| Compound | Space group | System | Theory | WF [eV] |
|---|---|---|---|---|
| NbAu2 | Cmcm, orthorhombic | (0 0 1) face, film thickness 7.2 Å | HSE06 | 4.90 |
| Ta3Pd | Cmmm, orthorhombic | (0 1 0) face, film thickness 11.0 Å | HSE06 | 4.51 |
| CeScSi | I4/mmm, tetragonal | (0 0 1) face, film thickness 7.8 Å | PBEsol | 2.36 |
| Hf3In4 | P4/mbm, tetragonal | (1 0 0) face, film thickness 15.2 Å | r2SCAN+SOC | 3.84 |